{"formula": "low-density amorphous InGaZnO4 (5.24 g/cm³)", "case": "O atom (neighbours Ga at 1.81 Å (which has 3 O), In at 2.15 Å (5 O), In at 2.18 Å (5 O); 2.79 Å from the defect) at an O vacancy (charge +1; the missing O was bonded to 2 Ga and 2 Zn; nearest metals Ga at 1.7 Å, Ga at 1.9 Å, Zn at 2.5 Å, Zn at 3.3 Å and Zn at 3.7 Å)", "xc": "LAK on r2SCAN geometries", "remark": "a learned potential made the glass; this form is never the stable one in HSE06", "site-projected s spin magnetisation (PAW sphere) [electrons]": 0.006, "n_p↑ − n_p↓ within the atomic PAW sphere [electrons]": 0.059}